substrate-free film of 7 cation layers cut parallel to (0001) from a wurtzite-type GaN crystal (P63mc), 2×2 lateral cell of 35 Å², positive face decorated with OH⁻ and negative face with H⁺, 3 per face per cell; LDA on r2SCAN+rVV10 geometries (remark: not checked against measurements); surface energy σ (mean of both faces, relative to the crystal and free H2O at 0 K) 0.16 J m⁻²; ΔE vs. bulk WZ (P63mc) + free H2O at 0 K 25.1 meV per cation; reaction energy relative to the bare film per pair of charges added to the surfaces, with uptake of H2O (negative if favorable) -4.508 eV